First-principles data

rutile ruthenium dioxide / DFT (PBEsol) / net magnetization 0.00 Bohr magnetons per atom
cobalt oxyfluoride (Pmn21) / r2SCAN+U / V/N 10.5 Å³ per atom
CoZn2Al2 (I4/mmm) / r2SCAN meta-GGA / D_calc 6.05 g/cm³ / cohesion energy 3.13 eV/atom / total density of states (TDOS) at EF 0.356 per eV per atom
ZrTiB4 (P6/mmm) / DFT (PBE) / ΔEf -1.02 eV/atom
ScHBr2 (P63/mmc) / HSE06 hybrid DFT / theoretical direct band gap 3.71 eV
KMnAlO4 (P2/m) / r2SCAN+U / ΔEf -2.48 eV/atom
iron dioxide (P-31m) / r2SCAN+U / D_calc 4.25 g/cm³ / energy above the convex hull of competing phases 323 meV atom⁻¹ / total density of states (TDOS) at EF 0.50 per eV per atom
VO (Amm2) / r2SCAN meta-GGA / theoretical bandgap energy 1.06 eV
AgPdF4 (P21/c) / r2SCAN meta-GGA / D_calc 6.00 g/cm³ / energy above the convex hull of competing phases 4 meV atom⁻¹ / cohesion energy 3.17 eV/atom
Ra(PF6)2 (P-4m2) / r2SCAN+rVV10 / net magnetization 0.00 Bohr magnetons per atom
URu2Rh (P4/mmm) / r2SCAN meta-GGA / V/N 15.7 Å³ per atom
RbBaTa2S6 (P-3m1) / r2SCAN meta-GGA / net magnetization 0.00 Bohr magnetons per atom